Simulation summary

Within RPBE, atomic sulfur on the bare Mo(110) surface (adsorbate loading of 0.89 per nm²) (remark: the same calculation in r2SCAN+rVV10 missed its lab check) is found to have an E$_{ads}$ (negative for stable adsorption) of -5.74 eV.